{"compound": "NaCl-type CHf", "method": "RPBE", "DOS within ~0.2 eV of E_F [states/eV per atom]": 0.140}
{"compound": "fcc Pd", "method": "DFT (PBE)", "C44 [GPa]": 66.98, "experiment": "C44 71.7 GPa (single crystal)"}
{"compound": "C₂SiTi", "space_group": "P3m1, trigonal", "system": "keeping the HfSiC₂ lattice", "method": "DFT (PBE)", "frequency of the lowest Γ-point optical mode (negative values denote imaginary frequencies) [1/cm]": 106.5}
{"compound": "CoNiSi₂", "space_group": "Pmn2₁, orthorhombic", "method": "PET-OMAD-S (machine-learned potential)", "cell volume per atom [Å³/atom]": 11.6}
{"compound": "NbS₈W₃", "space_group": "P6̄m2, hexagonal", "method": "GFN1-xTB (tight binding)", "C33 [GPa]": 86.12, "C44 [GPa]": 6.49}
{"compound": "lautite (CuAsS)", "space_group": "Pnma", "method": "r²SCAN+rVV10", "calculated energy band gap [eV]": 0.00}
{"compound": "HfZr2SiO8", "space_group": "Pmmm", "system": "at 7.5 GPa", "method": "DFT (PBEsol)", "effective mass of electrons [m_e]": 0.58}
{"compound": "rhombohedral perovskite GaLaO₃", "method": "hybrid DFT (HSE06)", "calculated E_g^dir [eV]": 5.675, "experiment": "GaLaO3 (orthorhombic perovskite, Pnma): band gap 4.4 eV"}
{"compound": "IrNiY₂", "space_group": "Fm3̄m, cubic", "method": "DFT (PBEsol)", "cell volume per atom [Å³/atom]": 19.0}
{"compound": "CGePbSn", "space_group": "R3m, rhombohedral", "method": "DFT (LDA)", "cell volume per atom [Å³/atom]": 22.0}
{"compound": "AlAs₃Ga₂", "space_group": "Cc, monoclinic", "method": "DFT (PBE)", "cell volume per atom [Å³/atom]": 23.8}
{"compound": "LiAg2Ga", "space_group": "Fm-3m", "method": "r²SCAN+D3(BJ)", "calculated energy band gap [eV]": 0.00}